Computed values

the reaction Ti(CH3)2Cp2* → Ti(CH3)2(Cp)* + (Cp)* on Si-terminated C49-TiSi2(021) (axes a < c < b) was studied in optB88-vdW//rev-vdW-DF2 (remark: the same calculation in rev-vdW-DF2 missed its lab check; the path may rise further; the barrier may be far too high, as the path may not begin at the reactant's lowest pose; only an estimate, as no saddle converged), where its transition-state energy relative to the adsorbed reactant equals 1.41 eV and its E$_a$,app (from the gas-phase reactant) equals 0.10 eV. Within RPBE//rev-vdW-DF2, the decomposition of AlH(CH$_3$)$_2$* to AlH(CH$_3$)* + CH$_3$* on the (110) face of CoAl terminated by both aluminum and cobalt and carrying 14.3 Al adatoms per square nanometer (slab cell with a surface area of 0.91 nm²) (remark: it may split as it lands) is found to have a transition-state energy relative to the adsorbed reactant of 0.08 eV. the splitting of adsorbed SiBr$_2$Cl$_2$ into adsorbed SiBr$_2$Cl and one chlorine adatom on the silicon-terminated (210) face of HfSi (axis lengths b < c < a) was studied in RPBE//rev-vdW-DF2 (remark: the saddle is mainly another motion than the bond's breaking; the reactant is unbound in this method, so this means little), where its transition-state energy relative to the adsorbed reactant equals 0.39 eV. the reaction Rh(CH$_2$CHCH$_2$)(CO)$_2$* → Rh(CO)$_2$* + CH$_2$CHCH$_2$* on Al/Rh-terminated RhAl(110) precovered with 2.0 CH$_2$CHCH$_2$ per nm² (slab cell with a surface area of 1.01 nm²) was studied in optB88-vdW//rev-vdW-DF2 (remark: the same calculation in rev-vdW-DF2 missed its lab check on clean surfaces' barriers; the saddle has no imaginary mode on a rigid slab; the saddle is mainly another motion than the bond's breaking), where its transition-state energy relative to the adsorbed reactant equals 0.68 eV, its E$_a$,app (from the gas-phase reactant) equals -2.11 eV and its transition-state energy relative to that on the clean surface, both referenced to the gas phase equals 0.27 eV. Within RPBE//rev-vdW-DF2, the surface reaction Mo(C$_6$H$_6$)$_2$_ads → Mo(C$_6$H$_6$)_ads + C$_6$H$_6$_ads on Mo(110) with an O precoverage of 11.4 × 10¹⁴ atoms/cm² (slab cell with a surface area of 1.75 nm²) (remark: includes a transfer of charge that depends on the cell, and is probably overstated; the layer has a lower arrangement that the search missed; the path may rise further; only an estimate, as no saddle converged; the top lies below the separated reactants or products) is found to have a transition-state energy relative to the adsorbed reactant of 0.83 eV. C$_2$H$_4$(ads) → 2 CH$_2$(ads) on RuAl(110) with Al/Ru termination was studied in r²SCAN+rVV10//rev-vdW-DF2 (remark: the same calculation in rev-vdW-DF2 missed its lab check; the slab's lower magnetic state isn't used), where its transition-state energy relative to the adsorbed reactant equals 1.14 eV and its E$_a$,app (from the gas-phase reactant) equals -0.42 eV. the reaction HCOOH* → HCO* + OH* on Ru(0001) precovered with 0.6 cymene per nm² (1.59 nm² cell, cymene: p-cymene) was studied in rev-vdW-DF2 (remark: this method missed its lab check on clean surfaces' barriers), where its transition-state energy relative to the adsorbed reactant equals 0.27 eV. Within rev-vdW-DF2, the reaction CH3CHNCH3* → CH3CNCH3* + H* on Al/Cu-terminated η2-CuAl(001) (axes b < c < a) (remark: this method missed its lab check) is found to have a transition-state energy relative to the adsorbed reactant of 0.50 eV and an E$_a$,app (from the gas-phase reactant) of -1.31 eV.